Relaxed structures from a DFT study of Al on Hf's site next to Ti on Hf's site in HfO2 (Pca21)

They can include metastable forms, forms that only their symmetry keeps from distorting, and reference structures, such as a clean host or a free molecule. Many lattices were held, and may come from another functional. Learned potentials proposed many of the starting structures, and made any amorphous part.

A supercell with the defect (1 Al, 46 Hf, 96 O and 1 Ti atoms, net moment 1 μB), relaxed in HSE06:
144
Lattice="-5.2461 -10.0602 5.0588 -5.2461 5.0301 -10.1176 5.2461 -5.0301 -10.1176" pbc="T T T"
Hf -0.158 -1.138 -17.744
O -1.404 0.187 -16.499
O -1.433 -4.842 -16.428
O -0.707 -2.165 -15.908
Hf 0.167 -3.834 -15.162
Hf -2.444 -1.17 -15.194
Hf -2.454 -6.188 -15.147
Al -4.85 -8.94 -14.929
O -3.839 -5.217 -13.901
O -1.209 -4.835 -13.9
O -3.835 -0.193 -13.92
O -1.211 0.189 -13.944
O -1.908 -7.187 -13.36
O -4.552 -2.863 -13.369
O 0.713 -2.837 -13.363
O -1.926 -2.169 -13.375
O -4.53 -7.904 -13.346
Hf -5.412 -6.221 -12.655
Hf 2.465 -3.855 -12.654
Hf -0.179 -1.157 -12.654
Hf -2.818 1.181 -12.658
Hf -2.773 -8.868 -12.616
Hf -0.169 -6.182 -12.619
Hf -2.8 -3.847 -12.629
O 3.654 -5.024 -11.524
O -4.024 -10.249 -11.38
O -1.402 -9.875 -11.351
O -4.056 -5.218 -11.377
O 1.133 -5.084 -11.366
O -1.451 -4.844 -11.367
O -4.048 -0.181 -11.385
O -1.447 0.187 -11.398
O -5.97 -7.224 -10.872
O -0.688 -2.168 -10.851
O -3.342 2.19 -10.863
O -3.33 -7.882 -10.831
O -0.711 -7.199 -10.834
O -3.338 -2.85 -10.843
O 2.082 -2.68 -10.798
O -5.96 -2.177 -10.828
Hf -2.441 -11.241 -10.101
Hf -5.06 -8.884 -10.119
Hf 0.176 -8.882 -10.105
Hf -2.455 -6.211 -10.096
Hf 2.809 -6.191 -10.116
Hf -5.085 -3.863 -10.107
Hf 0.142 -3.827 -10.071
Hf -2.459 -1.167 -10.121
Hf -5.078 1.168 -10.11
O 4.16 -4.81 -8.986
O -3.819 -10.246 -8.852
O 1.455 -5.181 -8.856
O -1.191 -4.851 -8.851
O -1.202 0.171 -8.866
O -1.19 -9.868 -8.796
O -3.83 -5.21 -8.844
O -6.46 -4.851 -8.849
O -3.827 -0.188 -8.849
O -6.457 0.186 -8.842
O -1.875 -12.251 -8.325
O -4.523 -7.889 -8.311
O 0.735 -7.863 -8.327
O -7.15 -7.213 -8.327
O -1.915 -7.218 -8.302
O 3.348 -7.179 -8.297
O -4.544 -2.854 -8.305
O 0.719 -2.851 -8.303
O -7.178 -2.18 -8.281
O -1.909 -2.197 -8.338
O -4.522 2.193 -8.329
Hf -0.151 -11.276 -7.588
Hf 2.452 -8.865 -7.573
Hf -5.425 -6.21 -7.584
Hf -0.173 -6.214 -7.577
Hf -2.811 -3.852 -7.569
Hf 2.486 -3.834 -7.619
Hf -5.438 -1.182 -7.57
Hf -0.195 -1.188 -7.581
Hf -2.804 1.178 -7.582
Hf -2.796 -8.925 -7.539
Hf -8.105 -3.863 -7.545
O -4.106 -10.194 -6.343
O 1.169 -10.236 -6.316
O -4.051 -5.217 -6.315
O 1.213 -5.218 -6.331
O -9.369 -5.146 -6.254
O -1.419 -4.866 -6.323
O -6.697 -4.845 -6.314
O -4.059 -0.174 -6.317
O -1.421 0.173 -6.345
O -1.501 -10.14 -6.244
O -0.405 -12.604 -5.819
O -3.325 -7.897 -5.767
O 1.906 -7.89 -5.77
O -0.737 -7.277 -5.827
O -5.963 -7.198 -5.791
O 1.923 -2.855 -5.81
O -3.353 -2.849 -5.791
O -5.996 -2.19 -5.776
O -0.724 -2.19 -5.815
O -3.325 2.172 -5.775
O -8.661 -2.831 -5.721
Hf -5.098 -8.876 -5.073
Hf -7.72 -6.199 -5.052
Hf -2.455 -6.206 -5.051
Hf 0.18 -3.85 -5.053
Hf 0.161 -8.902 -5.023
Hf -5.083 -3.854 -5.038
Hf -2.451 -1.174 -5.046
Ti -2.538 -11.207 -4.934
O -3.806 -10.285 -3.851
O -1.224 -9.878 -3.788
O -9.041 -5.17 -3.787
O -3.828 -5.219 -3.788
O -1.2 -4.865 -3.803
O -6.442 -4.847 -3.776
O -3.83 -0.186 -3.782
O -1.202 0.194 -3.834
O -1.927 -12.191 -3.34
O -4.537 -7.915 -3.254
O -7.156 -7.208 -3.262
O -1.909 -7.212 -3.263
O -4.542 -2.844 -3.256
O 0.708 -2.846 -3.269
O -1.901 -2.206 -3.305
Hf -2.781 -8.893 -2.539
Hf -5.41 -6.218 -2.522
Hf -0.18 -6.204 -2.517
Hf -2.794 -3.845 -2.523
Hf -0.191 -1.142 -2.481
O -4.036 -10.254 -1.291
O -1.42 -9.882 -1.262
O -4.041 -5.214 -1.252
O -1.429 -4.862 -1.263
O -3.322 -7.889 -0.756
O -3.356 -2.824 -0.756
O -5.956 -7.216 -0.741
O -0.72 -2.221 -0.729
Hf -2.451 -11.236 0.008
Hf -5.067 -8.894 -0.021
Hf -2.462 -6.221 0.019
O -3.836 -10.251 1.28
O -3.832 -5.208 1.279
O -4.502 -7.863 1.723
